DFT results

| Formula | Space group | Theory | Mean distance d_avg of the 4 nearest atoms from the La site [angstrom] |
|---|---|---|---|
| lanthanum scandium aluminum oxide (LaScAl2O6) | P2_1/c | GGA-PBE | 2.368 |